- polar orthorhombic hafnium oxide (space group Pca21), N–Sc defect pair (N_O–Sc_Hf), charge +1, spin 1/2, on the O site with 3 Hf at a mean 2.10 Å, about C1 symmetry, nucleus: O with 3 Hf at 2.04 to 2.13 Å, 2.56 Å from the atom with the most spin: r²SCAN on HSE06 geometries (remark: the electron may be partly the host's own) quadrupole coupling eQVzz/h of ¹⁷O 1.65 MHz, net spin on the atom (in its Voronoi cell) 0.034 electrons